Calculated properties

Q: What does DFT-r2SCAN give for rhombohedral Cs$_4$KLiGa$_2$F$_{12}$ (space group R-3m, #166)?
A: The potassium electric field gradient (V$_{zz}$) is -0.147 ×10²¹ V/m², the potassium electric field gradient (EFG) asymmetry parameter is 0.00, the magnitude of C$_Q$(K) is 0.214 MHz, the frequency of the uppermost K NQR line is 0.107 MHz, the lithium electric field gradient (V$_{zz}$) is 0.088 ×10²¹ V/m² and the lithium electric field gradient (EFG) asymmetry parameter is 0.00.

Task: estimate the DFT-r2SCAN result for TaVNiIr (space group Pmmm).
Answer: ε$_2$ at 0.5 eV excluding the intraband (Drude) term 66, ε$_2$ at 0.75 eV excluding the intraband (Drude) term 60, ε$_2$ at 1 eV excluding the intraband (Drude) term 46, ε$_2$ at 1.25 eV excluding the intraband (Drude) term 38, ε$_2$ at 1.5 eV excluding the intraband (Drude) term 35 and ε$_2$ at 2 eV excluding the intraband (Drude) term 31